Calculated properties

With MACE-MPA-0+D3(BJ) (machine-learned potential), we obtain for a free-standing 2D crystal of rhombohedral InBiSe3 in R3m, rhombohedral (3 layers) a cleavage energy Ecl of 0.4 J/m^2.

Calculations on the (100) surface of Ga2AlP3 in Imm2 (7.7 Å film) with DFT (PBEsol) yield an average nearest-neighbor distance ⟨dNN⟩ of 2.332 Å, a film thickness measured between the outermost atomic centers of 6.227 Å and a minimum nearest-neighbour distance of 2.319 Å.

With WC, we obtain for the (10-10) surface of wurtzite CdTe in P63mc (4.0 Å film) (remark: doubtful: it includes the strain energy of another functional's geometry) a surface energy σ of 0.3 J/m^2.

Calculations on a free-standing 2D crystal of hexagonal SiC in P-6m2, hexagonal (2 layers) with HSE06 hybrid DFT (remark: doubtful) yield an ionization potential of 5.7 eV. In experiments on SiC (phase not stated), the ionisation energy is 6.5 eV (approximate value).

Calculations on a neutral Ba vacancy (V(Ba)) in tetragonal CuBa2O2Te in P4/mmm, tetragonal (24-atom cell, from the pure elements) with DFT (PBE) yield a ΔEf of 5.4 eV.

With r2SCAN meta-GGA, we obtain for the (100) facet of tetragonal Si2CGe in P-4m2, tetragonal (15.6 Å film) (remark: doubtful) a workfunction of 4.5 eV.

Calculations on monoclinic LaYGe2O7 in C2, monoclinic with HSE06 hybrid DFT yield a calculated electronic band gap of 5.7 eV.

Calculations on the (100) facet of orthorhombic BaCsI3 in Pnma, orthorhombic (9.1 Å film) with DFT (PBEsol) yield a surface energy σ of 0.1 J/m^2.

With WC, we obtain for a film with its surfaces parallel to the (110) planes of Y2Si2O7 (about 11 Å thick, with S for the outermost O) an ionization potential of 6.6 eV.

With DFT (PBEsol), we obtain for the (001) facet of orthorhombic RhRu3 in Cmcm, orthorhombic (6.5 Å film) a density of states within about 0.2 eV of the Fermi energy of 1.269 states/eV per atom.

With PBE+D3(BJ), we obtain for CaGeSi in R3m a density of states within about 0.2 eV of the Fermi energy of 0.192 states/eV per atom and an avg. Fermi velocity vF of 4.264 10⁵ m/s.

Calculations on a free-standing 2D crystal of monoclinic AlAgCl4 in C2/m, monoclinic (2 layers) with rev-vdW-DF2 yield an electron affinity (EA) of 3.7 eV.